First-principles data

- amorphous InGaZnO4 (cooled at 3 K/ps), Zn atom (bonded to 4 O and 1 H; to 4 O without the defect; 1.74 Å from the defect) at an O vacancy holding one H (charge +1; as H on metal; the missing O was bonded to 1 In, 1 Ga and 2 Zn; nearest metals Zn at 1.7 Å, Zn at 1.8 Å, Ga at 2.1 Å, In at 3.0 Å and Zn at 3.2 Å): DFT (r2SCAN) (remark: such values missed their lab check; a learned potential made the glass; includes a lasting rearrangement of the glass) C_Q (e²qQ/h) of ⁶⁷Zn 19.9 MHz, η (EFG) 0.35